DFT results

| compound | case | theory | remark | standard deviation σ of the entire In, Ga and H hyperfine pattern in ESR [mT] | standard deviation of the full EPR spectrum due to In, Ga and H hyperfine splittings excluding the largest-contributing nucleus [mT] | fractional spin participation ratio in a supercell of approximately 180 atoms |
|---|---|---|---|---|---|---|
| amorphous In-Ga-O with In:Ga = 3:1 | O vacancy (charge +1; the missing O was bonded to 3 In; nearest metals In at 2.1 Å, In at 2.3 Å, In at 2.4 Å, In at 2.8 Å and Ga at 3.7 Å) | r2SCAN | not checked against measurements; a learned potential made the glass; it may ionize in a larger cell; this form is never the stable one in HSE06 | 152.6 | 84.8 | 0.097 |